Simulation summary

DFT (r2SCAN) gives the random-alloy phase of Cu3AsS1.5Se2.5 [No. 121] a cell volume per atom of 20 Å³ per atom.
DFT (r2SCAN) gives the (210) surface plane of B1 MgSe (terminated by a half layer of MgSe over MgSe) a computed surface band gap of 2.47 eV.